## SOF⁺ formation from gas-phase SO$_{2}$F (e⁻ + SO$_{2}$F → SOF⁺ + O + 2e⁻)
r²SCAN-D4//ωB97X-D3(BJ) results
remark: not checked against measurements
thermochemical threshold E$_{th}$(0 K): 13.84 eV

## gas-phase dissociative ionisation to a cation made up of loosely bound fragments (GaH$_{3}$(NH$_{3}$) + e⁻ → GaH$_{3}$⁺ + NH$_{3}$ + 2e⁻)
CCSD(T)//ωB97X-D3(BJ) results
remark: not checked against measurements
thermochemical threshold E$_{th}$(0 K): 11.12 eV

## the gas-phase dissociative electron attachment e⁻ + SnH2(OMe2) → SnH(OMe2)⁻ (as loosely held pieces) + H
B2GP-PLYP-D3(BJ)//ωB97X-D3(BJ) results
remark: not checked against measurements
thermochemical threshold E$_{th}$(0 K): 1.90 eV

## the gas-phase ion-pair formation e⁻ + GeF2(OH) → GeF2⁺ + OH⁻ + e⁻
PBE0-D3(BJ)//ωB97X-D3(BJ) results
remark: not checked against measurements
thermochemical threshold E$_{th}$(0 K): 11.78 eV

## NH$_{2}$⁺ + Ge(NH$_{2}$)$_{2}$ + 2e⁻ fragmentation channel of gas-phase Ge(NH$_{2}$)$_{3}$ under electron impact
CCSD(T)//ωB97X-D3(BJ) results
remark: not checked against measurements
thermochemical threshold E$_{th}$(0 K): 12.57 eV

## gas-phase ion-pair dissociation e⁻ + SiHFClBr → SiHClBr⁺ + F⁻ + e⁻
r²SCAN-D4//ωB97X-D3(BJ) results
remark: not checked against measurements
thermochemical threshold E$_{th}$(0 K): 10.95 eV

## the gas-phase dissociative electron attachment e⁻ + Ni(CO)3(NCMe) → Ni(CO)2(NCMe)⁻ + CO, NCMe: acetonitrile
r²SCAN-D4//ωB97X-D3(BJ) results
remark: not checked against measurements
thermochemical threshold E$_{th}$(0 K): 0.68 eV

## gas-phase electron-impact reaction e + InOCl → InO⁺ + Cl + 2e with the cation as loosely bound fragments
PBE0-D3(BJ)//ωB97X-D3(BJ) results
remark: not checked against measurements
thermochemical threshold E$_{th}$(0 K): 12.02 eV

## the gas-phase dissociative electron attachment e⁻ + NiF(dmap) → Ni(dmap) + F⁻, dmap: 1-dimethylamino-2-propoxo
r²SCAN-D4//ωB97X-D3(BJ) results
remark: not checked against measurements
thermochemical threshold E$_{th}$(0 K): 2.23 eV

## dissociative attachment process e + SiCl$_{2}$I → I + SiCl$_{2}$⁻ in the gas phase
ωB97M-V//ωB97X-D3(BJ) results
remark: not checked against measurements
thermochemical threshold E$_{th}$(0 K): 0.10 eV

## gas-phase dissociative ionization e⁻ + GeCl(NMe2) → Ge(NMe2) + Cl⁺ + 2 e⁻
B2GP-PLYP-D3(BJ)//ωB97X-D3(BJ) results
remark: not checked against measurements
thermochemical threshold E$_{th}$(0 K): 17.06 eV

## gas-phase dissociative ionization e⁻ + AlMe(SMe) → Al(SMe)⁺ + CH3 + 2 e⁻
B2GP-PLYP-D3(BJ)//ωB97X-D3(BJ) results
remark: not checked against measurements
thermochemical threshold E$_{th}$(0 K): 9.84 eV

## OH⁺ + TaO(OH)$_{2}$ + 2e⁻ fragmentation channel of gas-phase TaO(OH)$_{3}$ under electron impact
PBE0-D3(BJ)//ωB97X-D3(BJ) results
remark: not checked against measurements
thermochemical threshold E$_{th}$(0 K): 18.34 eV

## gas-phase dissociative electron attachment e⁻ + GeH3Ph → GeH3⁻ + Ph
B2GP-PLYP-D3(BJ)//ωB97X-D3(BJ) results
remark: not checked against measurements
thermochemical threshold E$_{th}$(0 K): 2.28 eV

## reaction HfHCl$_{3}$(g) + e⁻ → HfCl$_{3}$(g) + H⁻(g)
CCSD(T)//ωB97X-D3(BJ) results
remark: not checked against measurements
thermochemical threshold E$_{th}$(0 K): 2.53 eV

## reaction IrCl(CO)$_{3}$(g) + e⁻ → IrCl(CO)$_{2}$⁻(g) + CO(g)
CCSD(T)//ωB97X-D3(BJ) results
remark: not checked against measurements
thermochemical threshold E$_{th}$(0 K): -0.67 eV

## gas-phase dissociative electron attachment e⁻ + MoMeF → MoMe⁻ + F
r²SCAN-D4//ωB97X-D3(BJ) results
remark: not checked against measurements
thermochemical threshold E$_{th}$(0 K): 4.83 eV

## reaction ZrCl$_{3}$(g) + e⁻ → ZrCl$_{2}$(g) + Cl⁻(g)
ωB97M-V//ωB97X-D3(BJ) results
remark: not checked against measurements
thermochemical threshold E$_{th}$(0 K): 1.68 eV

## dissociative attachment process e + SnClBr$_{3}$ → Br + SnClBr$_{2}$⁻ in the gas phase
ωB97M-V//ωB97X-D3(BJ) results
remark: not checked against measurements
thermochemical threshold E$_{th}$(0 K): -1.13 eV

## the gas-phase ion-pair formation e⁻ + Rh(MeCp)(C4H6) → Rh(C4H6)⁺ + MeCp⁻ + e⁻, ligand: butadiene
B2GP-PLYP-D3(BJ)//ωB97X-D3(BJ) results
remark: not checked against measurements
thermochemical threshold E$_{th}$(0 K): 9.18 eV

## gas-phase dissociative electron attachment e⁻ + PH(NMe2) → P(NMe2)⁻ + H
B2GP-PLYP-D3(BJ)//ωB97X-D3(BJ) results
remark: not checked against measurements
thermochemical threshold E$_{th}$(0 K): 2.51 eV

## the gas-phase dissociative ionization e⁻ + InMe2Cl → InMe2 + Cl⁺ + 2 e⁻
ωB97M-V//ωB97X-D3(BJ) results
remark: not checked against measurements
thermochemical threshold E$_{th}$(0 K): 17.34 eV

## the gas-phase dissociative electron attachment e⁻ + TiCl3(OCH2CF3) → TiCl3⁻ + OCH2CF3
PBE0-D3(BJ)//ωB97X-D3(BJ) results
remark: not checked against measurements
thermochemical threshold E$_{th}$(0 K): 1.80 eV

## the gas-phase dissociative electron attachment e⁻ + Ga(SH) → Ga + SH⁻
CCSD(T)//ωB97X-D3(BJ) results
remark: not checked against measurements
thermochemical threshold E$_{th}$(0 K): 1.29 eV

## the gas-phase dissociative ionization e⁻ + BH2(NEtMe) → BH2 + NEtMe⁺ (rearranged) + 2 e⁻
PBE0-D3(BJ)//ωB97X-D3(BJ) results
remark: not checked against measurements
thermochemical threshold E$_{th}$(0 K): 10.75 eV

## gas-phase dissociative ionization e⁻ + BMe(OiPr) → BMe + OiPr⁺ (rearranged) + 2 e⁻
PBE0-D3(BJ)//ωB97X-D3(BJ) results
remark: not checked against measurements
thermochemical threshold E$_{th}$(0 K): 10.55 eV

## gas-phase ion-pair formation e⁻ + In(allyl) → In⁺ + allyl⁻ + e⁻
B2GP-PLYP-D3(BJ)//ωB97X-D3(BJ) results
remark: not checked against measurements; a structure keeps a stray imaginary mode
thermochemical threshold E$_{th}$(0 K): 7.24 eV

## dissociative attachment process e + GeS$_{2}$ → S + GeS⁻ in the gas phase
B2GP-PLYP-D3(BJ)//ωB97X-D3(BJ) results
remark: not checked against measurements
thermochemical threshold E$_{th}$(0 K): 2.10 eV

## reaction BF$_{3}$(NH$_{3}$)(g) + e⁻ → BF$_{3}$⁻(g) + NH$_{3}$(g)
ωB97M-V//ωB97X-D3(BJ) results
remark: not checked against measurements
thermochemical threshold E$_{th}$(0 K): 1.41 eV

## dissociative electron attachment to gas-phase NbF$_{4}$(NCO) forming NCO⁻ and NbF$_{4}$
PBE0-D3(BJ)//ωB97X-D3(BJ) results
remark: not checked against measurements
thermochemical threshold E$_{th}$(0 K): 0.42 eV

## NbOBr$_{2}$⁺ formation from gas-phase NbOBr$_{3}$ (e⁻ + NbOBr$_{3}$ → NbOBr$_{2}$⁺ + Br + 2e⁻)
PBE0-D3(BJ)//ωB97X-D3(BJ) results
remark: not checked against measurements
thermochemical threshold E$_{th}$(0 K): 12.26 eV

## the gas-phase dissociative electron attachment e⁻ + RhCp(CO)(PF3) → Rh(CO)(PF3) + Cp⁻
r²SCAN-D4//ωB97X-D3(BJ) results
remark: not checked against measurements
thermochemical threshold E$_{th}$(0 K): 2.08 eV